{"compound": "V3WSeTe7", "space_group": "Pm", "method": "r²SCAN+rVV10", "average distance from the V site to its 8 nearest neighbors [angstrom]": 2.744}